{"compound": "La2Pt4Zn3Ag", "space_group": "#21", "method": "DFT (r2SCAN)", "mean distance from Ag to its 8 nearest neighbours [Å]": 2.793}